First-principles data

* monoclinic ZrO2 in P21/c, Ge on Zr's site next to Sc on Zr's site, charge 0, spin 1/2, about C1 symmetry, nucleus: Zr with 7 O at 2.08 to 2.22 Å, 3.17 Å from the atom with the most spin: DD-PBE0 on HSE06 geometries (remark: a lower, rearranged state exists; the isotropic part lacks core polarization) axial hyperfine parameter b of ⁹¹Zr (defined by A∥ = a + 2b) 0.23 MHz
* monoclinic HfO2 in P21/c, Zr on Hf's site next to Zr on Hf's site, charge -1, spin 1/2, about C1 symmetry, nucleus: Zr with 7 O at 2.10 to 2.27 Å, part of the defect, 3.29 Å from the atom with the most spin: r²SCAN on HSE06 geometries (remark: hardly checked against measurements for such a metal; the orbital term is left out, and may be large; the isotropic part lacks core polarization; in a test radical the isotropic part was over 25% off the all-electron value) axial hyperfine parameter b of ⁹¹Zr (defined by A∥ = a + 2b) -8.80 MHz
* HfZrO4 in Pc, Al on Zr's site next to W on Hf's site, polar orthorhombic phase, Hf and Zr in alternate (001) planes, charge +2, spin 1/2, about C1 symmetry, nucleus: Zr with 7 O at 2.06 to 2.30 Å, 3.64 Å from the atom with the most spin: r²SCAN on HSE06 geometries (remark: the isotropic part lacks core polarization; in a test radical the isotropic part was over 25% off the all-electron value) axial hyperfine parameter b of ⁹¹Zr (defined by A∥ = a + 2b) -0.29 MHz